At the PBEsol on HSE06 geometries level, the point defect Taᵢ in Si (charge +1, spin 1, about C3v symmetry, nucleus: Si with 4 Si at 2.35 to 2.36 Å, 4.52 Å from the atom with the most spin, mean of 3 alike) (remark: the ground state is unsure; sensitive to the k-mesh; the isotropic part lacks core polarization) shows an isotropic hyperfine interaction with the ²⁹Si nucleus of 1.97 MHz and an anisotropic HF interaction constant b for ²⁹Si (defined by A∥ = a + 2b) of 0.19 MHz.